Rh thermal ALD on Rh(211) (precursor: RhCp(1,3-butadiene), reactant: N2H4), doses: 10 Pa for 2 s then 100 Pa for 10 s, with 5 s purges by a mean-field microkinetic model on RPBE//rev-vdW-DF2 (worse than guessing on published processes) (remark: this model missed its lab check; every site acts as a step edge in the model; the precursor already loosens a ligand as it lands; the model has no sink for the precursor's carbon, so any that stays limits growth; no sign that the precursor is stable) => high-temperature end of the ALD window for a scan from 50 to 400 °C 400 °C
In3AlAs4 (space group P-43m), Sn on In's site, an ordered alloy, with the pure elements as reservoirs by r²SCAN+rVV10 with HSE06 band edges (remark: not checked against measurements) => defect formation enthalpy with the Fermi energy at midgap 0.41 eV, most stable charge state with the Fermi level at midgap 1 e
the coherent interface of W(001) with TiN(001), matched at 1:1 surface cells, rotated by 0°, TiN strained by 5.9% and 5.9% by r2SCAN (remark: not checked against measurements; an idealized interface; the partner is strained, as a thick film wouldn't be; a lower structure may exist) => W_sep for cleavage within the W, interfacial W layer left on the interface 8.36 J/m²
1L H-WSTe (Te-W-S, Te side down) on 1L MoSe2 in the AbA CaC configuration, stacking sequence read from the bottom up, capital letters denote anions, lattice-matched by strain by HSE06-D3(BJ) on r²SCAN+rVV10 geometries (remark: not checked against measurements; sensitive to the layer spacing, which this method didn't relax) => total energy relative to the AbA BcB configuration -17.20 meV per unit cell
4H-SiC (space group P63mc, #186), complex formed by a vacant C site and C-site N, minimum-energy configuration at every charge state by DD-r²SCAN (remark: not checked against measurements) => relaxation volume of the defect with charge 0 -2.6 Å3, formation energy sensitivity to equibiaxial tensile strain in the (001) plane for the defect with charge 0, ∂E_form/∂ε 293 meV/%, rate of change of the formation energy with uniaxial-stress tensile strain along [100], q = 0, lowest value over orientations -5 meV/%, strain sensitivity of the defect formation energy under [100] uniaxial tensile stress, signed maximum over orientations (q = 0) 178 meV/%
reaction MoCp(CO)2(NO)* + O* → MoCp(CO)(NO)* + CO2* on Mo(110) by harmonic transition-state theory on RPBE//rev-vdW-DF2 (remark: only an estimate, as no saddle converged) => log10 of the site-normalized forward rate constant in s⁻¹ at unit coverages, 200 °C -12.4, log10 of the site-normalized forward rate constant in s⁻¹ at unit coverages, 300 °C -7.8, log10 of the site-normalized forward rate constant in s⁻¹ at unit coverages, 400 °C -4.6, log10 of the reverse rate coefficient in s⁻¹ per surface site at 300 °C, for unit coverages of the reacting species 4.3
reaction Ru(EtCp)(dmpd)* → Ru(EtCp)* + dmpd* on Ru(10-15), dmpd: 2,4-dimethylpentadienyl by RPBE//rev-vdW-DF2 (remark: this method puts whole depositions too far uphill) => energy change of the surface reaction, each species adsorbed on its own -2.02 eV
alpha-quartz SiO2 (space group P3221, #154), O-site P, net spin moment: 1 μB for charge +2, 2 μB for charge +1, metastable defect configuration for charge +1 by HSE06 (remark: it has rearranged away from the named sites; such energies were too low in their lab check) => vertical photoluminescence energy for electron capture at charge +2 2.27 eV, vertical absorption energy for exciting an electron from the defect at charge +1 to the conduction band 7.32 eV, photon energy of vertical emission on hole capture at charge +1, if radiative 0.50 eV, vertical photoionization energy for hole emission from charge state +2 5.56 eV
amorphous InGaZnO4 of low density (5.24 g/cm³), Zn atom (neighbours O at 1.86, 1.96 and 1.98 Å; nearest metal Zn at 2.87 Å; 2.13 Å from the defect) at an O vacancy (charge +1; the missing O was bonded to 1 In, 1 Ga and 1 Zn; nearest metals In at 1.8 Å, Zn at 2.1 Å, Ga at 2.8 Å, In at 3.0 Å and Ga at 3.3 Å) by LAK on r²SCAN geometries (remark: a learned potential made the glass; this form is never the stable one in HSE06) => atomic s spin population ρs in the PAW sphere 0.000 electrons, p-projected spin density integrated over the atomic PAW sphere 0.004 electrons, net spin of d character in the atom's projector augmented-wave sphere 0.009 electrons
otherwise clean Si(001)-2×1 under −1.5% in-plane strain, reaction Cl* + H* → HCl(g) (recombinative desorption) at the two atoms of one dimer (Si-Cl and Si-H), periodic surface cell, 2.29 nm² by rev-vdW-DF2//r²SCAN+rVV10 (remark: not checked against measurements) => overall reaction energy, products separated 2.62 eV
oxygen vacancy in 2:1:1 amorphous In-Ga-Zn oxide (In:Ga:Zn cation ratio), averaged over all O with 2 In and 2 Zn nearest neighbours by r2SCAN (remark: a learned potential made the glass; not checked against measurements) => site energy relative to the O-site mean in charge state +2 0.03 eV
near-interface regular oxygen atom, a-Al2O3 on a-In3GaZn2O8, 6.7 Å into the amorphous In3GaZn2O8 from interface 2, total charge +1, reaction: O-H → H on another O, sought towards the channel's middle by r²SCAN + harmonic transition-state theory (remark: one path at one site in one model; only H's modes are counted; no tunnelling; not checked against measurements) => factor by which the reverse reaction is faster with hydrogen than with deuterium at 125 °C 3.5, factor by which the reverse reaction is faster with hydrogen than with deuterium at 400 °C 2.2
polar orthorhombic (Pca21) ZrO2 with In on 6.25% of the cation sites and compensating vacancies on 1.56% of the O sites, (111) film, εxx = εyy = -2%, single SQS cell (Zr30In2O63) by r²SCAN+rVV10 => average Bader charge per In atom 2.01 e, average Bader charge per Zr atom 2.68 e, average Bader charge per O atom -1.34 e
amorphous Al2O3 with 7.2 OH per nm², reaction [C6H6N]* + Mo(MeCp)(CO)2(NO) → [C6H6N]Mo(MeCp)(CO)(NO)* + CO (Mo(MeCp)(CO)2(NO) = dicarbonyl(methylcyclopentadienyl)(nitrosyl)molybdenum) at a full inhibitor layer of aniline (bound by aniline + OH* → C6H6N* + H2O; 4.5 per nm²), 1.11 nm² cell, gas at 10 Pa by transition-state theory on rev-vdW-DF2//r²SCAN+rVV10 (remark: not checked against measurements; from a constrained structure, not a true saddle; one patch of a glass that a learned potential made; the final products' energy is unknown; the slab has a lower form; with estimated vibrations) => log10 of the net rate per site in s⁻¹ at 150 °C, ignoring competing reactions -55.9, log10 of the net rate per site in s⁻¹ at 250 °C, ignoring competing reactions -45.7, log10 of the net rate per site in s⁻¹ at 350 °C, ignoring competing reactions -38.8
bare β-Si3N4(0001), surface N atom (bonded to 2 Si, and to Al of the adsorbate; 0.4 Å below the adsorbate-free surface's top heavy atom; one of 3 alike) beside reacted AlCl3 (split into Al (on N) and 3 × Cl (on Si)), coverage 0.67 per nm² by r²SCAN on r²SCAN+rVV10 geometries (remark: the surface is metastable, as it has a lower form; other products may be lower) => ground-state Bader charge of N -2.29 e, Bader charge of N with the core hole (hole charge included) -1.71 e
the (20-21)[1-210] symmetric tilt grain boundary in AlB2-type TiB2 by RPBE (remark: not checked against measurements) => excess energy of the grain boundary per unit area 2.244 J/m²
gas-phase reaction GeCl2(OMe2) → GeCl2 + Me2O by a collision-limit estimate on PBE0-D3(BJ) (remark: not checked against measurements) => upper limit of log10 k∞ (k∞ in s⁻¹) at 200 °C 10.8, upper limit of log10 k∞ (k∞ in s⁻¹) at 300 °C 11.9, upper limit of log10 k∞ (k∞ in s⁻¹) at 400 °C 12.7
aqueous cleavage of the Si-O bond of Si(OH)2-O in the ring Si(OH)2O(SiH2O) (a cluster model of strained SiO2) by water (helped by H3PO4), 3 added explicit waters, c(etchant) = 1 mol/L, along the associative path by ωB97M-V/C-PCM//B3LYP-D4 (remark: this method missed its lab check) => maximum Gibbs energy rise from the reactants or any minimum to a later transition state at 25 °C 29.5 kJ mol⁻¹, log10 of the Eyring rate constant per bond (s⁻¹) at 25 °C and 1 M etchant 7.6
isolated system of one neutral nickel atom and one neutral gold atom, spin treatment: unrestricted, state: lowest found by scalar-relativistic r²SCAN => Nα − Nβ at R = 1.4 Å 1, Nα − Nβ at R = 1.5 Å 1, Nα − Nβ at R = 1.6 Å 1, Nα − Nβ at R = 1.8 Å 1, Nα − Nβ at R = 2 Å 1, Nα − Nβ at R = 2.2 Å 1
Hf-substituted wurtzite ZnO (cation-site fraction 4.17%) with compensating cation vacancies (cation-site fraction 4.17%), unstressed, disorder represented by a single Zn44Hf2O48 quasirandom cell by LDA (remark: the same calculation in r2SCAN+rVV10 missed its lab check) => optical dielectric constant normal to the c-axis 4.86, ion-clamped dielectric constant parallel to c 4.93
amorphous 1:1:2 indium-gallium-zinc oxide, O atom (bonded to 2 In and 2 Zn; 2.60 Å from the defect) at an O vacancy holding one H (charge +1; as H on metal; the missing O was bonded to 2 Ga and 1 Zn; nearest metals Ga at 1.7 Å, Ga at 1.9 Å, Zn at 2.0 Å, In at 3.2 Å and Zn at 3.4 Å) by r2SCAN (remark: not checked against measurements; a learned potential made the glass; without the cell's charged background, about 0.2 eV higher per unit of positive charge; with the core hole its sign may differ) => initial-state contribution to the O 1s binding energy shift from the average over O atoms in the defect-free film 0.07 eV, O 1s binding energy shift in the initial-state approximation, relative to the same atom without the defect 0.25 eV
TiN (space group Fm-3m, #225), freestanding 4.02-nm-thick (100)-oriented thin film, 19-layer slab by RPBE on rescaled r²SCAN geometries (remark: not checked against measurements) => energy per atom relative to the bulk crystal at 0 K 0.030 eV/atom, excess energy per unit nominal surface area at 0 K 1.02 J/m²
first transition state for H3PO4-assisted hydrolysis of the Si–Ge bond in Si(GeH3)(OH)2-GeH3 (SiGe cluster model) in aqueous solution, 3 further explicit waters, etchant at 1 mol/L, associative path; at this point: Si-O forms by ωB97M-V/SMD//B3LYP-D4 => bond order (Wiberg) of the Si–Ge linkage to the departing fragment 0.83, charge of the central Si in Knizia's intrinsic atomic orbital scheme 1.17 e, IAO charge on the leaving Ge 0.06 e, Wiberg bond index of the forming Si–O bond 0.25
N in place of one Si atom in the top plane of the Si/Ti-terminated Ti5Si3(0001) surface by rev-vdW-DF2 => vertical offset of N above the highest atoms of the clean substrate -0.51 Å, N offset from the lattice site 0.76 Å, shortest d(N–Ti) 2.04 Å, N Bader charge -1.65 e, largest atomic displacement in the host lattice 0.55 Å